With HISS + one-dimensional multiphonon theory with HSE06 coupling, we obtain for interstitial C next to interstitial N in diamond cubic Si (Fd-3m) (net spin 1 μB at charge 0 and 0 μB at charge -1) (remark: other routes probably dominate; such values missed their lab check badly, and real capture can be far faster) an electron capture cross-section σ<sub>n</sub> at 300 K via direct multiphonon emission, defect charge q = 0 before capture of 1.5e-15 cm².
With r²SCAN + one-dimensional multiphonon theory with HSE06 coupling, we obtain for Te on O's site in α-Al2O3 (R-3c) (net spin 1 μB at charge +3 and 0 μB at charge +2, in a metastable form at charge +2) (remark: one charge is never the lowest (negative U); the repulsion is overstated; such values missed their lab check badly, and real capture can be far faster) a direct NMP hole capture cross section, 300 K, charge state +2 of 7.1e-24 cm².
With DD-r²SCAN + one-dimensional multiphonon theory with HSE06 coupling, we obtain for a complex of a Nb substitutional on Hf and a H interstitial defect in baddeleyite-type hafnia (spin state with total moment 0 μB for defect charge +2 and 1 μB for defect charge +1, metastable form of the defect at charge +1) (remark: the pair isn't bound at some charges; from an extrapolated curve; other routes probably dominate; such values missed their lab check badly, and real capture can be far faster) an electron capture cross-section σ<sub>n</sub> at 300 K via direct multiphonon emission, defect charge q = +2 before capture of 6.7e-20 cm².
Calculations on an As substitutional on Zn in B4 zinc oxide (N↑ − N↓ equivalent to 0 μB at q = +3 and 1 μB at q = +2) with DD-r²SCAN + one-dimensional multiphonon theory with HSE06 coupling (remark: one charge is never the lowest (negative U); other routes probably dominate; the repulsion is overstated; such values missed their lab check badly, and real capture can be far faster) yield a direct NMP hole capture cross section, 300 K, charge state +2 of 1.1e-24 cm².